Computed values

1. SrRuSn3 (space group I4mm): r2SCAN+rVV10+SOC (remark: doubtful: a reported test of magnetic order or of stability may not show what is said of it) DOS within ~0.4 eV of E_F 0.603 states/eV per atom